Simulation summary

[r²SCAN] additional O atom in a-Ru37Ta37N26, in one cell, at the highest saddle of the easiest endless path, with nearby atoms Ta 2.02, Ru 2.03, Ru 2.05, Ta 2.16, Ta 2.53 Å away, without zero-point energy (remark: not checked against measurements; for H in metallic glasses such barriers are mostly above the measured ones; a learned potential made the glass): activation energy for permeation per atom relative to triplet O2 gas = -0.98 eV, E_a for diffusion = 2.53 eV
[RPBE on rescaled r²SCAN geometries] an extra O atom in amorphous Ta50N32O18, in one cell, at the highest saddle of the easiest endless path, with nearby atoms Ta 1.94, Ta 2.01, Ta 2.10 Å away, without zero-point energy (remark: not checked against measurements; exchange with the host's own atoms wasn't searched, and may be easier; for H in metallic glasses such barriers are mostly above the measured ones; a learned potential made the glass): activation energy for permeation per atom relative to triplet O2 gas = -0.94 eV, E_a for diffusion = 2.32 eV
[PBEsol on rescaled r²SCAN geometries] additional F atom in a-W2N, in one cell, at the highest saddle of the easiest endless path, with nearby atoms W 2.06, W 2.08, W 2.26, W 2.51 Å away, without zero-point energy (remark: not checked against measurements; a cell of the glass isn't fully settled; for H in metallic glasses such barriers are mostly above the measured ones; a learned potential made the glass): activation energy for permeation per atom relative to F2 gas = -0.14 eV
[PBEsol on rescaled r²SCAN geometries] an extra F atom in amorphous Ru50Ta50, in one cell, at the highest saddle of the easiest endless path, with nearby atoms Ta 2.07, Ta 2.08, Ru 2.18 Å away, without zero-point energy (remark: not checked against measurements; a saddle's energy may be too low, if the glass itself settled; for H in metallic glasses such barriers are mostly above the measured ones; a learned potential made the glass): activation energy for permeation per atom relative to F2 gas = -0.37 eV, E_a for diffusion = 1.91 eV
[PBEsol on rescaled r²SCAN geometries] additional N atom in a-Ti37Al27C36, in one cell, at the highest saddle of the easiest endless path, with nearby atoms Al 1.81, Al 1.89, Ti 1.89 Å away, without zero-point energy (remark: not checked against measurements; for H in metallic glasses such barriers are mostly above the measured ones; a learned potential made the glass): activation energy for permeation per atom relative to N2 gas = -0.62 eV, E_a for diffusion = 1.84 eV
[RPBE on rescaled r²SCAN geometries] additional O atom in a-Al60Ti40, mean over cells, without zero-point energy (remark: not checked against measurements; for H in metallic glasses such barriers are mostly above the measured ones; a learned potential made the glass): activation energy for permeation per atom relative to triplet O2 gas = -2.50 eV, E_a for diffusion = 1.68 eV
[r²SCAN] an extra O atom in amorphous Mo2C, in one cell, at the highest saddle of the easiest endless path, with nearby atoms Mo 1.96, Mo 1.99, Mo 2.16, C 2.24, Mo 2.40 Å away, without zero-point energy (remark: not checked against measurements; for H in metallic glasses such barriers are mostly above the measured ones; a learned potential made the glass): activation energy for permeation per atom relative to triplet O2 gas = 0.00 eV, E_a for diffusion = 2.42 eV
[PBEsol on rescaled r²SCAN geometries] an extra Cl atom in amorphous Ta4N5, in one cell, at the highest saddle of the easiest endless path, with nearby atoms Ta 2.47, N 2.53, N 2.55, Ta 2.55, N 2.58, Ta 2.60, Ta 2.78, N 2.81, Ta 2.81, Ta 2.96 Å away, without zero-point energy (remark: not checked against measurements; an unconverged hop may be higher; for H in metallic glasses such barriers are mostly above the measured ones; a learned potential made the glass): activation energy for permeation per atom relative to Cl2 gas = 2.58 eV
[RPBE on rescaled r²SCAN geometries] additional Cl atom in a-Ti35Si22N43, in one cell, at the highest saddle of the easiest endless path, with nearby atoms Ti 2.28, Si 2.48, Ti 2.53, N 2.55, N 2.60, Ti 2.63, Ti 2.68 Å away, without zero-point energy (remark: not checked against measurements; for H in metallic glasses such barriers are mostly above the measured ones; a learned potential made the glass): activation energy for permeation per atom relative to Cl2 gas = 2.29 eV
[RPBE on rescaled r²SCAN geometries] additional F atom in a-MoN, mean over cells, without zero-point energy (remark: not checked against measurements; for H in metallic glasses such barriers are mostly above the measured ones; a learned potential made the glass): activation energy for permeation per atom relative to F2 gas = -0.05 eV
[r²SCAN] an extra O atom in amorphous Ru50Ta50, in one cell, at the highest saddle of the easiest endless path, with nearby atoms Ta 2.00, Ta 2.04, Ru 2.10 Å away, without zero-point energy (remark: not checked against measurements; for H in metallic glasses such barriers are mostly above the measured ones; a learned potential made the glass): activation energy for permeation per atom relative to triplet O2 gas = -1.73 eV, E_a for diffusion = 1.75 eV
[PBEsol on rescaled r²SCAN geometries] additional Cl atom in a-Ti37Al27C36, in one cell, at the highest saddle of the easiest endless path, with nearby atoms Al 2.35, Al 2.44, Ti 2.46, Ti 2.47, Ti 2.86 Å away, without zero-point energy (remark: not checked against measurements; for H in metallic glasses such barriers are mostly above the measured ones; a learned potential made the glass): activation energy for permeation per atom relative to Cl2 gas = 1.49 eV
[RPBE on rescaled r²SCAN geometries] additional O atom in a-Ta75Si25, in one cell, at the highest saddle of the easiest endless path, with nearby atoms Ta 1.95, Ta 2.00, Ta 2.07 Å away, without zero-point energy (remark: not checked against measurements; for H in metallic glasses such barriers are mostly above the measured ones; a learned potential made the glass): activation energy for permeation per atom relative to triplet O2 gas = -1.53 eV
[PBEsol on rescaled r²SCAN geometries] additional O atom in a-Ti42Si8N50, in one cell, at the highest saddle of the easiest endless path, with nearby atoms Si 1.72, Ti 2.15, Ti 2.19, Ti 2.71 Å away, without zero-point energy (remark: not checked against measurements; a saddle's energy may be too low, if the glass itself settled; for H in metallic glasses such barriers are mostly above the measured ones; a learned potential made the glass): activation energy for permeation per atom relative to triplet O2 gas = -1.62 eV, E_a for diffusion = 2.61 eV
[r²SCAN] additional B atom in a-MoN, in one cell, at the highest saddle of the easiest endless path, with nearby atoms N 1.43, N 1.45, Mo 2.09, Mo 2.31, Mo 2.40, Mo 2.45, Mo 2.61 Å away, without zero-point energy (remark: not checked against measurements; the chain of hops may not join up in DFT; for H in metallic glasses such barriers are mostly above the measured ones; a learned potential made the glass): activation energy of permeation (per atom, from α-rhombohedral B) = 2.07 eV, E_a for diffusion = 3.22 eV
[PBEsol on rescaled r²SCAN geometries] additional O atom in a-Ru70Ta30, mean over cells, without zero-point energy (remark: not checked against measurements; for H in metallic glasses such barriers are mostly above the measured ones; a learned potential made the glass): activation energy for permeation per atom relative to triplet O2 gas = -0.80 eV
[RPBE on rescaled r²SCAN geometries] additional O atom in a-WSi2, in one cell, at the highest saddle of the easiest endless path, with nearby atoms Si 1.76, Si 1.92, W 2.42, W 2.47, W 2.66 Å away, without zero-point energy (remark: not checked against measurements; for H in metallic glasses such barriers are mostly above the measured ones; a learned potential made the glass): activation energy for permeation per atom relative to triplet O2 gas = -0.02 eV, E_a for diffusion = 2.75 eV